Computed values

sodium plumbite (space group P212121), (010) slab, film 13.5 angstroms in thickness by PBE => IP 3.66 eV
platinum(IV) sulfide (space group P-3m1), freestanding sheet, 3L by HSE06 => IP 5.82 eV
WTeO6 (space group R-3), (10-10) slab, film 5.9 angstroms in thickness by PBE => IP 8.34 eV
Al5P4As (space group I-4), (100) slab, film 17.4 angstroms in thickness by HSE06@PBE => IP 5.57 eV
CoNaF4 (space group Cmmm), (010) slab, film 7.1 angstroms in thickness by PBEsol => IP 7.29 eV
tetradymite-type Sb2SeTe2, freestanding sheet, 1 monolayer by PBEsol+D3 => IP 4.80 eV
GaInPSb (space group R3m), (11-20) slab, film 8.6 angstroms in thickness by PBE => IP 4.80 eV
Al2NP (space group P3m1), (11-20) slab, film 10.5 angstroms in thickness by PBE => IP 5.03 eV
WSSe (space group P-3m1), freestanding sheet, 3L by optB88-vdW (remark: doubtful) => IP 5.24 eV
InAl3AsBi3 (space group Cm), (010) slab, film 4.4 angstroms in thickness by PBEsol => IP 4.81 eV
TiSc2SiO7 (space group Cm), (010) slab, film 4.4 angstroms in thickness by RPBE => IP 4.95 eV
WSeTe (space group R3m), freestanding sheet, 3L by PBE+rVV10L (remark: doubtful) => IP 3.68 eV
KInS2 (space group R-3m), (11-20) surface, 3.9 Å film by HSE06@PBE => IP 5.98 eV
RbGdSe2 (space group R-3m), (11-20) surface, 8.4 Å film by PBEsol => IP 4.40 eV
HZO (space group Pmmn), (010) slab, film 5.4 angstroms in thickness by RPBE => IP 4.73 eV
rock-salt zinc(II) oxide (space group Fm-3m), (001) slab, film 6.4 angstroms in thickness by PBE0@PBE => IP 6.87 eV [experiment: ZnO (P63mc): ionisation energy 7.92 eV]